## the gas-phase dissociative electron attachment e⁻ + GaBr3(C2H4) → GaBr3⁻ + C2H4
ωB97M-V//ωB97X-D3(BJ) results
remark: not checked against measurements
minimum energy thermochemically required for the reaction at 0 K: -1.63 eV

## neutral Mn atom interacting with a neutral In atom in vacuum, lowest-energy state found, with respect to the isolated atoms
scalar-relativistic r2SCAN results
remark: not checked against measurements
V(r = 0.7 Å): 595.6 eV
V(r = 0.8 Å): 359.6 eV
V(r = 0.9 Å): 230.0 eV
V(r = 1 Å): 151.4 eV
V(r = 1.1 Å): 100.5 eV
V(r = 1.2 Å): 67.17 eV